DFT results

Within r2SCAN+D3(BJ), a sheet of PdTaNbS6 (Cm) (2 layers) is found to have a mean nearest-neighbour (NN) spacing of 2.399 Å, a distance between the outermost atomic planes of 9.471 Å and a mean spacing of neighbouring layers of 5.857 Å.

Within PBE, lanthanum nickel carbide(010) surface (Amm2, no. 38) (d$_{slab}$ = 6.9 Å) is found to have a mean nearest-neighbour (NN) spacing of 1.833 Å, a slab thickness between the outermost nuclei of 5.695 Å and a shortest interatomic contact of 1.330 Å.

CoPd$_{2}$Ni$_{2}$(110) surface (I4mm, no. 107) (d$_{slab}$ = 7.4 Å) was studied in PBEsol, where its mean nearest-neighbour (NN) spacing equals 2.445 Å, its slab thickness between the outermost nuclei equals 5.753 Å and its shortest interatomic contact equals 2.310 Å.

The (11-20) surface of InGaP2 (R-3m) (7.6 Å film) was studied in PBE, where its mean nearest-neighbour (NN) spacing equals 2.455 Å, its slab thickness between the outermost nuclei equals 6.081 Å and its shortest interatomic contact equals 2.368 Å.

the (010) InGaAl₂N₄ surface (Cm) (film thickness 6.5 Å) was studied in PBE, where its mean nearest-neighbour (NN) spacing equals 1.885 Å, its slab thickness between the outermost nuclei equals 5.101 Å and its shortest interatomic contact equals 1.800 Å.

ferroelectric sodium nitrite(100) surface (d$_{slab}$ = 5.3 Å) was studied in PBEsol, where its mean nearest-neighbour (NN) spacing equals 1.547 Å, its slab thickness between the outermost nuclei equals 3.576 Å and its shortest interatomic contact equals 1.258 Å.

Within PBE, Ni$_{2}$InSb(100) surface (Pmn2$_{1}$, no. 31) (d$_{slab}$ = 7.6 Å) is found to have a mean nearest-neighbour (NN) spacing of 2.527 Å, a slab thickness between the outermost nuclei of 6.212 Å and a shortest interatomic contact of 2.454 Å.

The (10-10) surface of silver subfluoride (Ag$_{2}$F) (d$_{slab}$ = 10.2 Å) was studied in PBEsol, where its mean nearest-neighbour (NN) spacing equals 2.365 Å, its slab thickness between the outermost nuclei equals 8.981 Å and its shortest interatomic contact equals 2.323 Å.

Within PBEsol, calcium fluoride(001) surface (Pnma, no. 62) (d$_{slab}$ = 10.4 Å) is found to have a mean nearest-neighbour (NN) spacing of 2.252 Å, a slab thickness between the outermost nuclei of 9.354 Å and a shortest interatomic contact of 2.207 Å.

Within PBEsol, the (11-20) surface of InGaZnO4 (R3m) (6.6 Å film) is found to have a mean nearest-neighbour (NN) spacing of 1.938 Å, a slab thickness between the outermost nuclei of 5.232 Å and a shortest interatomic contact of 1.850 Å.

dibarium nitride(11-20) surface (R-3m, no. 166) (d$_{slab}$ = 5.9 Å) was studied in r2SCAN, where its mean nearest-neighbour (NN) spacing equals 2.480 Å, its slab thickness between the outermost nuclei equals 4.226 Å and its shortest interatomic contact equals 2.399 Å.

KMgNiO$_{6}$I(11-20) surface (P312, no. 149) (d$_{slab}$ = 10.4 Å) was studied in r2SCAN, where its mean nearest-neighbour (NN) spacing equals 1.953 Å, its slab thickness between the outermost nuclei equals 8.559 Å and its shortest interatomic contact equals 1.744 Å.